r2SCAN ΔSCF on r2SCAN+rVV10 geometries run on hydroxylated α-Al2O3(0001) (15.3 bridging OH/nm²), N atom (in C10H24MoN3; bonded to C and Mo; accepting an H bond from O; one of 2 alike) of the adsorbed product of the step O-H* + Mo(NtBu)2(NMe2)2 → O-Mo(NtBu)2(NMe2)* + HNMe2, at a coverage of 0.73/nm² (remark: its lab check passed, but had no case like this; the product may have lower forms) finished: N 1s BE (vs. E_vac of the adsorbate-free surface, one-point calibration to experiment) = 401.57 eV
r2SCAN ΔSCF on r2SCAN+rVV10 geometries run on (0001)-oriented β-Si3N4 with surface concentrations of 6.0 × 10¹⁴ NH2/cm² and 6.0 × 10¹⁴ NH/cm², surface N atom (bonded to 2 H and Si, and to Zr of the adsorbate; 0.1 Å above the adsorbate-free surface's top heavy atom) beside the adsorbed product of the step N-Zr(NMe2)3* + NH3 → N-Zr(NH2)(NMe2)2* + HNMe2 (earlier: Zr(NMe2)4 binds at N-H and loses NMe2 as HNMe2), at a coverage of 0.67/nm² (remark: its lab check passed, but had no case like this; the product may have lower forms) finished: N 1s BE (vs. E_vac of the adsorbate-free surface, one-point calibration to experiment) = 402.56 eV, ΔBE(N 1s) vs. the substrate peak = 2.14 eV, initial-state contribution to the N 1s core-level shift relative to the substrate peak = 1.40 eV, ΔBE_final(N 1s) vs. substrate peak = 0.74 eV
HSE06 ΔSCF on r2SCAN+rVV10 geometries run on hydroxyl-covered monoclinic ZrO2(-111) with a bridging OH density of 4.5 × 10¹⁴ cm⁻², N atom (in C6H6N; bonded to H and C, and to Zr of the surface) of the adsorbed product of the step OH* + aniline → NHPh* + H2O, at a coverage of 0.75/nm² (remark: its lab check passed, but had no case like this; the product may have lower forms) finished: N 1s BE (vs. E_vac of the adsorbate-free surface, one-point calibration to experiment) = 401.98 eV
PBEsol ΔSCF on r2SCAN+rVV10 geometries run on clean (110) surface of RuAl, N atom (in C2CoNO3; bonded to O and Co, and to Ru of the surface) of reacted Co(CO)3(NO) (split into C2CoNO3 (on Al and Ru) and CO (on Ru)), at a coverage of 1.00/nm² (remark: its lab check passed, but had no case like this; other products may be lower) finished: N 1s BE (vs. EF, one-point calibration to experiment) = 400.17 eV
PBEsol ΔSCF on r2SCAN geometries run on TiN(111)/Hf0.5Zr0.5O2/TiN(111) heterostructure with an orthorhombic Hf0.5Zr0.5O2 layer, N atom (bonded to 6 Ti at 2.13 to 2.18 Å; 3.5 Å into the electrode from the electrode's outer plane that the polarization points towards) in a stack (remark: atoms' shifts narrowly missed their lab check; one small model of the interface; the stack's own moments are left out) finished: N 1s BE (vs. EF, calibrated to one measured line) = 397.32 eV, N 1s binding energy shift relative to the average peak position in the electrode interior = 0.00 eV, nitrogen 1s binding energy shift excluding final-state screening, measured from the average line inside the electrode = 0.00 eV, final-state component of the N 1s CLS (vs. mean line in the electrode interior) = 0.00 eV
HSE06 ΔSCF on r2SCAN+rVV10 geometries run on bare amorphous InGaZnO4, N atom (in C10H30N5Ta; bonded to 2 C and Ta; one of 3 alike) of reacted Ta(NMe2)5 (split into C8H24N4Ta (on Ga and O) and C2H6N (on Ga)), coverage 0.86 per nm² (remark: its lab check passed, but had no case like this; one small patch, and a learned potential made the glass; other products may be lower) finished: N 1s BE (vs. E_vac of the adsorbate-free surface, one-point calibration to experiment) = 403.93 eV
PBEsol ΔSCF on HSE06 geometries run on amorphous HfO2 film on amorphous In3GaZn2O8, added N atom (bonded to 1 H at 1.01 Å, 1 O at 1.43 Å, 1 Zn at 1.94 Å and 1 In at 2.12 Å; 2.0 Å into the amorphous In3GaZn2O8 from the interface) at N on O's site with added H (charge +2; 1.6 Å into the amorphous In3GaZn2O8 from the interface) in a stack (remark: atoms' shifts narrowly missed their lab check; one small model of the interface; includes a wider rearrangement of the stack; a lower structure may be missing) finished: binding energy (BE) of nitrogen 1s electrons referred to the top of the valence band of amorphous In3GaZn2O8, calibrated using one measured line = 398.14 eV
HSE06 ΔSCF on r2SCAN+rVV10 geometries run on gaseous tetrakis(ethylmethylamido)tin (Sn(NEtMe)4), N atom (bonded to 2 C and Sn; one of 4 alike), free gas-phase molecule finished: binding energy Eb of the nitrogen 1s level with respect to the vacuum level on a scale anchored to one measured peak = 403.18 eV, N 1s binding energy shift relative to N bonded to 3 H in gas-phase NH3 = -2.34 eV
r2SCAN ΔSCF on r2SCAN+rVV10 geometries run on bare Cu(111), N atom (bonded to 2 H and C, and to Cu of the surface) of intact adsorbed MeNH2, coverage 1.14 per nm² (remark: its lab check passed, but had no case like this) finished: N 1s BE (vs. EF, one-point calibration to experiment) = 399.88 eV
PBEsol ΔSCF on r2SCAN+rVV10 geometries run on clean (100) facet of the cubic polymorph of TaN (distorted structure), surface N atom (bonded to 5 Ta, and to Mo of the adsorbate; 0.5 Å below the adsorbate-free surface's top heavy atom) beside reacted MoF6 (split into F5Mo (on N and Ta) and F (on Ta)), at a coverage of 0.65/nm² (remark: its lab check passed, but had no case like this; the thin slab distorts; the surface is metastable, as it has a lower form; the slab is probably too thin, so it may be 0.4 eV off; other products may be lower) finished: N 1s BE (vs. EF, one-point calibration to experiment) = 398.21 eV, ΔBE(N 1s) vs. the substrate peak = -0.43 eV
PBEsol ΔSCF on r2SCAN+rVV10 geometries run on SiO2(101) (α-cristobalite, single SiOH: 4.9 nm⁻²), N atom (in C7H12HfNO; bonded to 2 C and Hf) of the adsorbed product of the step O-Hf(C5H5)(NMe2)2* + H2O → O-Hf(C5H5)(NMe2)(OH)* + HNMe2 (earlier: HfCp(NMe2)3 binds at O-H and loses NMe2 as HNMe2), at a coverage of 0.61/nm² (remark: its lab check passed, but had no case like this; the product may have lower forms) finished: N 1s BE (vs. E_vac of the adsorbate-free surface, one-point calibration to experiment) = 403.65 eV
r2SCAN ΔSCF on r2SCAN+rVV10 geometries run on clean Si-Co-Si trilayer-terminated CoSi2(111), N atom (bonded to N) of intact adsorbed N2, at a coverage of 0.91/nm² (remark: its lab check passed, but had no case like this) finished: N 1s BE (vs. EF, one-point calibration to experiment) = 398.79 eV
r2SCAN ΔSCF on r2SCAN+rVV10 geometries run on bare (110)-oriented tungsten surface, N atom (bonded to H, N and C, and to W of the surface) of intact adsorbed 1,2,4-triazole, at a coverage of 0.88/nm² (remark: its lab check passed, but had no case like this) finished: N 1s BE (vs. EF, one-point calibration to experiment) = 400.52 eV
RPBE ΔSCF on r2SCAN+rVV10 geometries run on bare (111)-oriented iridium surface, N atom (in C6H14NSi; bonded to 2 C and Si) of reacted SiH3(NiPr2) (split into C6H14NSi (on Ir) and 3 × H (on Ir)), at a coverage of 0.98/nm² (remark: its lab check passed, but had no case like this; other products may be lower) finished: N 1s BE (vs. EF, one-point calibration to experiment) = 398.00 eV
RPBE ΔSCF on r2SCAN+rVV10 geometries run on bare Ru(0001), N atom (bonded to 2 H and C, and to Ru of the surface) of intact adsorbed tBuNH2, coverage 0.99 per nm² (remark: its lab check passed, but had no case like this) finished: N 1s BE (vs. EF, one-point calibration to experiment) = 399.55 eV
RPBE ΔSCF on r2SCAN+rVV10 geometries run on clean (110) surface of NiAl, N atom (bonded to 2 H and C, and to Al of the surface) of intact adsorbed MeNH2, at a coverage of 1.08/nm² (remark: its lab check passed, but had no case like this) finished: N 1s BE (vs. EF, one-point calibration to experiment) = 400.32 eV
PBEsol ΔSCF on r2SCAN geometries run on TaN(001)/a-HfO2/TaN(001) (+4.8 O/nm²), N atom (bonded to 6 Ta at 2.17 to 2.30 Å; 3.1 Å from the defect's centre; 2.2 Å into the electrode from the electrode's outer plane) at an N vacancy (4.4 Å into the electrode from the electrode's outer plane) in a stack (remark: atoms' shifts narrowly missed their lab check; one small model of the interface; the stack has a lower, rebuilt form) finished: N 1s BE (vs. EF, calibrated to one measured line) = 398.36 eV, EB(N 1s) − mean EB(N 1s, defect-free electrode interior) = 0.06 eV, N 1s binding energy shift due to initial-state effects, relative to the line averaged over the electrode interior before the defect is introduced = 0.04 eV, N 1s BE shift due to core-hole screening, relative to the mean line inside the electrode with the defect absent = 0.02 eV
HSE06 ΔSCF on r2SCAN+rVV10 geometries run on hydroxylated monoclinic HfO2(-111) surface (2.3 terminal OH/nm², 2.3 bridging OH/nm²), N atom (bonded to 3 C, and to Hf of the surface) of intact adsorbed NMe3, at a coverage of 0.76/nm² (remark: its lab check passed, but had no case like this) finished: N 1s BE (vs. E_vac of the adsorbate-free surface, one-point calibration to experiment) = 404.89 eV
PBEsol ΔSCF on r2SCAN+rVV10 geometries run on H-terminated Si(100)-(2×1) (one H per dimer atom), N atom (in C9H17HfN2; bonded to 2 C and Hf; one of 2 alike) of the adsorbed product of the step Si-H* + HfCp(NMe2)3 → Si-Hf(C5H5)(NMe2)2* + HNMe2, at a coverage of 0.85/nm² (remark: its lab check passed, but had no case like this; the product may have lower forms) finished: N 1s BE (vs. E_vac of the adsorbate-free surface, one-point calibration to experiment) = 402.93 eV
PBEsol ΔSCF on r2SCAN+rVV10 geometries run on gaseous N,N'-diisopropylacetamidine (HiPr-amd), N atom (bonded to 2 C), free gas-phase molecule finished: binding energy Eb of the nitrogen 1s level with respect to the vacuum level on a scale anchored to one measured peak = 402.89 eV, N 1s binding energy shift relative to N bonded to 3 H in gas-phase NH3 = -2.63 eV
PBEsol ΔSCF on r2SCAN geometries run on amorphous Al2O3 between TaN(001) electrodes with 4.8 more O per nm², N atom (bonded to 1 Al at 1.83 Å and 4 Ta at 2.13 to 2.16 Å; bonded to the added Al; 1.5 Å into the electrode from the electrode's outer plane) at Al on Ta's site (0.3 Å outside the electrode's outer plane) in a stack (remark: atoms' shifts narrowly missed their lab check; one small model of the interface; the stack has a lower, rebuilt form) finished: N 1s BE (vs. EF, calibrated to one measured line) = 397.44 eV, EB(N 1s) − mean EB(N 1s, defect-free electrode interior) = -0.98 eV, N 1s binding energy shift due to initial-state effects, relative to the line averaged over the electrode interior before the defect is introduced = -1.16 eV, N 1s BE shift due to core-hole screening, relative to the mean line inside the electrode with the defect absent = 0.18 eV
PBEsol ΔSCF on HSE06 geometries run on pseudomorphic Al0.25Ga0.75N on GaN(0001), mean line of the regular N atoms inside the Al0.25Ga0.75N in a stack (remark: one small model of the interface; the alloy is an ordered stand-in; includes this model's interface dipole) finished: N 1s core-level energy below the GaN valence band maximum, with one-point calibration to experiment = 396.10 eV
r2SCAN ΔSCF on r2SCAN+rVV10 geometries run on hydroxyl-terminated wurtzite ZnO(0001) with bridging OH at a surface density of 5.6 nm⁻², N atom (bonded to 2 H and C, and to Zn of the surface; donating 2 H bonds to O) of intact adsorbed aniline, at a coverage of 0.92/nm² (remark: the slab has an unscreened polarization field; the slab's own field lowers the top's lines by roughly 0.2 eV against the substrate's; a bond of the surface opens) finished: N 1s BE (vs. E_vac of the adsorbate-free surface, one-point calibration to experiment) = 403.14 eV
HSE06 ΔSCF on r2SCAN+rVV10 geometries run on bare AlN(10-10), surface N atom (bonded to 3 Al, and to Ru of the adsorbate; level with the adsorbate-free surface's top heavy atom; one of 2 alike) beside intact adsorbed RuCp2, coverage 1.08 per nm² (remark: its lab check passed, but had no case like this; partly dissociated, with a bond stretched by over 18%) finished: N 1s BE (vs. E_vac of the adsorbate-free surface, one-point calibration to experiment) = 400.84 eV, ΔBE(N 1s) vs. the substrate peak = -0.28 eV
RPBE ΔSCF on r2SCAN+rVV10 geometries run on clean (100) surface of TiN, surface N atom (bonded to 5 Ti, and to Hf of the adsorbate; 0.1 Å above the adsorbate-free surface's top heavy atom) beside the adsorbed product of the step HfCl4 → HfCl3* + Cl*, at a coverage of 0.86/nm² (remark: its lab check passed, but had no case like this; the program warned about the relaxation's electronic state; the product may have lower forms) finished: N 1s BE (vs. EF, one-point calibration to experiment) = 397.68 eV, ΔBE(N 1s) vs. the substrate peak = 0.46 eV
r2SCAN ΔSCF on HSE06 geometries run on SiO2 on GaN(1-100), mean line of the regular N atoms inside the GaN in a stack (remark: one small model of the interface) finished: N 1s core-level energy below the GaN valence band maximum, with one-point calibration to experiment = 395.77 eV
r2SCAN ΔSCF on r2SCAN+rVV10 geometries run on Mo(110) surface with a 1/2 ML (2×1) oxygen overlayer in threefold sites, N atom (bonded to H and 2 C) of intact adsorbed imidazole, at a coverage of 0.89/nm² (remark: its lab check passed, but had no case like this; at best metastable, as a reacted form is lower) finished: N 1s BE (vs. EF, one-point calibration to experiment) = 401.28 eV
r2SCAN ΔSCF on r2SCAN+rVV10 geometries run on bare (111)-oriented palladium surface, N atom (in C2H6N; bonded to 2 C, and to 2 Pd of the surface) of the adsorbed product of the step SiMe3(NMe2) → SiMe3* + NMe2*, at a coverage of 0.95/nm² (remark: its lab check passed, but had no case like this; the product may have lower forms) finished: N 1s BE (vs. EF, one-point calibration to experiment) = 397.94 eV
HSE06 ΔSCF run on (001) germanium with a nitrided GeO2 dielectric, N atom (bonded to 3 Ge at 1.84 to 1.89 Å; 0.7 Å into the amorphous GeO2 from the interface) in a stack (remark: atoms' shifts narrowly missed their lab check; one small model of the interface) finished: binding energy of the nitrogen 1s core level with respect to the top of the germanium valence band, calibrated on one measured line = 397.60 eV
RPBE ΔSCF on r2SCAN+rVV10 geometries run on clean NiSi(010) (Pnma setting, b the shortest axis), N atom (bonded to 3 F, and to Ni of the surface) of intact adsorbed NF3, at a coverage of 0.89/nm² (remark: its lab check passed, but had no case like this; the thin slab distorts; the surface is metastable, as it has a lower form; at best metastable, as a reacted form is lower) finished: N 1s BE (vs. EF, one-point calibration to experiment) = 405.01 eV
PBEsol ΔSCF on r2SCAN geometries run on TiN(001)/a-Al2O3/TiN(001) (+5.2 O/nm²), added N atom (bonded to 1 N at 1.35 Å, 1 Al at 1.88 Å and 2 Ti at 1.96 to 2.05 Å; 1.0 Å outside the electrode's outer plane) at interstitial N (1.0 Å outside the electrode's outer plane) in a stack (remark: atoms' shifts narrowly missed their lab check; one small model of the interface; the stack has a lower, rebuilt form; includes a wider rearrangement of the stack; atoms move off their sites) finished: N 1s BE (vs. EF, calibrated to one measured line) = 397.70 eV, EB(N 1s) − mean EB(N 1s, defect-free electrode interior) = 0.20 eV, N 1s binding energy shift due to initial-state effects, relative to the line averaged over the electrode interior before the defect is introduced = -0.19 eV, N 1s BE shift due to core-hole screening, relative to the mean line inside the electrode with the defect absent = 0.39 eV
PBEsol ΔSCF on r2SCAN+rVV10 geometries run on hydroxyl-terminated hexagonal La2O3(0001) with a surface OH density of 10.0 nm⁻², N atom (in C4H12HfN2; bonded to 2 C and Hf; one of 2 alike) of the adsorbed product of the step O-H* + O-Hf(NMe2)3* → (O)2Hf(NMe2)2* + HNMe2 (earlier: Hf(NMe2)4 binds at O-H and loses NMe2 as HNMe2), at a coverage of 0.83/nm² (remark: its lab check passed, but had no case like this; one of several forms of this termination; the surface is metastable, as it has a lower form; the product may have lower forms; a little less sure, as it converged slowly) finished: N 1s BE (vs. E_vac of the adsorbate-free surface, one-point calibration to experiment) = 401.08 eV